Calculated properties

HgSe₆Zn₅ (P3m1) by Stillinger-Weber (force field) => incompressibility 62 GPa